strontium gallium nitride (Sr8Ga3N8) [C2/m, No. 12] | r2SCAN (remark: metallic, and in good metals electrons carry most of the heat) | bulk over shear modulus 1.68 | longitudinal sound speed 4.83 km/s | transverse sound speed 2.78 km/s | mean sound speed 3.09 km/s | Debye temperature 342 K | minimum lattice thermal conductivity 0.80 W/(m K)
Ni6CuGa3 [P21/m] | r2SCAN | electrons per atom (filled shells, Ni 3d) 8.9 | band centre from the Fermi level (filled shells, Ni 3d) -1.87 eV | electrons per atom (filled shells, Cu 3d) 9.7 | band centre from the Fermi level (filled shells, Cu 3d) -3.05 eV | electrons per atom (filled shells, Ga 4s) 1.2 | band centre from the Fermi level (filled shells, Ga 4s) -7.68 eV
Na2FeCl4 [Pbam] | r²SCAN+U | mean Bader charge (Na) 0.89 e | mean Bader charge (Fe) 1.37 e | mean Bader charge (Cl) -0.79 e
Mn7Pd9 intermetallic [I4/mmm, No. 139] | r2SCAN | states at the Fermi level per eV per atom of its element (Mn 3d) 0.15 | states at the Fermi level per eV per atom of its element (Pd 4d) 0.10